Computed values

Task: estimate the rev-vdW-DF2//r2SCAN+rVV10 result for the etch reaction Ir(s) + 3 Hhfac(g) → Ir(hfac)3(g) + 1.5 H2(g) of Ir (bulk) (Fm-3m) (remark: only r2SCAN+rVV10 has a lab check's verdict).
Answer: overall reaction energy per atom removed 1.00 eV